- KCrTeO6 in No. 149: HSE06 hybrid DFT calculated VBM–CBM gap 2.5 eV